Calculated properties

crystal & space group & method & result \\
\hline
InMg2Y & No. 123 & r²SCAN & resistivity–mean free path product along the worst axis 17.7 ×10⁻¹⁶ Ω m² \\
IrMg6Zn5 & No. 10 & r²SCAN & resistivity–mean free path product along the worst axis 23.2 ×10⁻¹⁶ Ω m² \\
Hf3Ru4Y & No. 166 & r²SCAN & resistivity–mean free path product along the worst axis 16.9 ×10⁻¹⁶ Ω m² \\
AuCuTe4 & No. 13 & r²SCAN+rVV10 & resistivity–mean free path product along the worst axis 301 ×10⁻¹⁶ Ω m² \\
La2NiSn3 & No. 8 & r²SCAN & resistivity–mean free path product along the worst axis 64.9 ×10⁻¹⁶ Ω m² \\
CuGa3Zr3 & No. 12 & r²SCAN & resistivity–mean free path product along the worst axis 29.4 ×10⁻¹⁶ Ω m²; transport spin polarization Pt 17 % \\
CaCoZn11 & No. 12 & r²SCAN & resistivity–mean free path product along the worst axis 33.7 ×10⁻¹⁶ Ω m² \\
RhSc2Sn & No. 123 & r²SCAN & resistivity–mean free path product along the worst axis 16.9 ×10⁻¹⁶ Ω m² \\